Formula  Space group  Theory  Remark  Enthalpy of mixing ΔH_mix from the Pmn21 end members Hg4S3Se and Hg4S3Te [meV per atom]
Hg8S6TeSe  Pm  r²SCAN+D3(BJ)  doubtful: it includes the strain energy of another functional's geometry  1.576